triclinic Li2Al2SiGe3O12 (space group No. 1), -0.8% axial strain in the [100] direction
functional: PET-OMat-S (machine-learned potential)
volume: 10.8 Å³/atom